First-principles data

Calculations on Ti$_6$VIr$_5$ [Cmmm] with r2SCAN (remark: metallic, and in good metals electrons carry most of the heat) yield a bulk modulus divided by modulus of rigidity of 2.62, a longitudinal elastic wave velocity (v$_l$) of 5.33 km s⁻¹, a v$_t$ of 2.68 km s⁻¹, an average sound speed v$_{avg}$ of 3.01 km s⁻¹, a characteristic Debye temperature Θ of 365 K and a theoretical minimum κ$_L$ of 0.99 W/(m K).
With r2SCAN, we obtain for IrPSe [P2$_1$/c] an average Bader volume of Ir of 17.5 Å³, an average Bader volume of P of 14.6 Å³ and an average Bader volume of Se of 19.3 Å³.
Calculations on CaAgZn$_5$ [Pnma] with r2SCAN yield an average Bader volume of Ca of 13.6 Å³, an average Bader volume of Ag of 21.7 Å³ and an average Bader volume of Zn of 16.3 Å³.
Calculations on BiICl$_2$ [C2/m] with r²SCAN+rVV10 yield a mean atoms-in-molecules (AIM) charge on Bi of 1.56 e, a mean atoms-in-molecules (AIM) charge on I of -0.36 e and a mean atoms-in-molecules (AIM) charge on Cl of -0.60 e.
With r²SCAN+rVV10, we obtain for Ca$_2$Pd$_3$Bi$_4$ [I4/mmm] a mean atomic volume of 25.0 Å³ per atom.
With r2SCAN, we obtain for Ti2SbP [R3m] an average Bader volume of Ti of 10.8 Å³, an average Bader volume of Sb of 28.6 Å³ and an average Bader volume of P of 22.1 Å³.
Calculations on Cu5Au4Ga [P-1] with r2SCAN yield an elastic modulus c$_{44}$ of 36.5 GPa, an elastic modulus c$_{55}$ of 36.1 GPa, an elastic modulus c$_{66}$ of 28.7 GPa, an elastic modulus c$_{14}$ of 11.2 GPa, an elastic modulus c$_{15}$ of 9.4 GPa and an elastic modulus c$_{16}$ of -11.4 GPa.
With r2SCAN, we obtain for VW$_5$Mo$_4$ [P4/mmm] an ε′(633 nm) of 0.13 and an Im(ε) at 633 nm of 26.
With r²SCAN+rVV10, we obtain for Bi$_3$S$_4$Cl [C2/m] a mean atoms-in-molecules (AIM) charge on Bi of 1.42 e, a mean atoms-in-molecules (AIM) charge on S of -0.89 e and a mean atoms-in-molecules (AIM) charge on Cl of -0.71 e.
Calculations on Rb$_3$(B$_{12}$H$_{12}$)At [R-3m] with r2SCAN yield an electric field gradient (EFG) V$_{zz}$ at rubidium nuclei of -3.57 ×10²¹ V/m², an asymmetry parameter η of the Rb EFG tensor of 0.33, a magnitude of e²qQ/h at the Rb site of 11.5 MHz, a position of the highest-frequency peak in the rubidium NQR spectrum of 5.87 MHz, an electric field gradient (EFG) V$_{zz}$ at astatine nuclei of -7.16 ×10²¹ V/m² and an asymmetry parameter η of the At EFG tensor of 0.00.
With r2SCAN, we obtain for Sr$_2$IrPt$_3$Sb$_4$ [P-4m2] a Sr 4d PDOS at E$_F$ (states/eV/Sr atom) of 0.41, an Ir 5d PDOS at E$_F$ (states/eV/Ir atom) of 1.11, a Pt 5d PDOS at E$_F$ (states/eV/Pt atom) of 0.36, a Sb 5s PDOS at E$_F$ (states/eV/Sb atom) of 0.081 and a Sb 5p PDOS at E$_F$ (states/eV/Sb atom) of 0.44.
With r2SCAN, we obtain for Y4Ge3 [I-43d] a Drude plasma energy ħΩ_p of 0.62 eV, a Fermi velocity v$_F$ (rms) of 2.98 ×10⁵ m/s and a ρ·λ of 527 ×10⁻¹⁶ Ω m².